Q: What does HSE06 hybrid DFT give for InP (Pm-3m) (remark: doubtful: the k-mesh, or the interpolation on it, may be too coarse)?
A: The average DOS within approximately ±0.2 eV of the Fermi level is 0.537 states/eV per atom.

Task: estimate the r2SCAN+D4 result for Ag7Zn3 (C2/m) (-1% biaxial strain in the (001) plane).
Answer: average DOS within approximately ±0.2 eV of the Fermi level 0.232 states/eV per atom, strain energy 0.925 meV atom⁻¹ and average in-plane normal stress (+ tensile, − compressive) -1.126 GPa

Q: What does DFT-LDA give for BaRh3Zn2 (P6/mmm) (remark: doubtful: the average over energy may be far from the value at the Fermi level itself, and can even change the other way)?
A: The average DOS within approximately ±0.2 eV of the Fermi level is 1.089 states/eV per atom.

Q: What does DFT (PBEsol) give for MnNiAl$_2$ (No. 123)?
A: The average DOS within approximately ±0.2 eV of the Fermi level is 0.449 states/eV per atom, the ⟨v$_F$⟩ is 4.330 10⁵ m/s, the spin polarisation in the vicinity of the Fermi level is -26.82 % and the maximum local spin moment is 2.126 Bohr magnetons.